{"compound": "Cr0.75Ni0.25B", "space_group": "Cmcm", "system": "random alloy", "method": "DFT-r2SCAN", "mean atomic volume [Å^3/atom]": 8.3}
{"compound": "(SbxBi1−x)2Se3 (x = 0.125)", "space_group": "Pnma, orthorhombic", "system": "random alloy", "method": "r2SCAN+rVV10", "mean atomic volume [Å^3/atom]": 28.4}
{"compound": "HgxMg1−xS (x = 0.745)", "space_group": "F-43m, cubic", "system": "random alloy", "method": "r2SCAN+rVV10", "mean atomic volume [Å^3/atom]": 24.7}
{"compound": "Ti0.75Sc0.25B2", "space_group": "P6/mmm", "system": "random alloy", "method": "DFT-r2SCAN", "mean atomic volume [Å^3/atom]": 8.9}